At the MACE-MPA-0 (machine-learned potential) level, Tl2PtCl5Br (No. 107) shows an E_f of -0.89 eV atom⁻¹.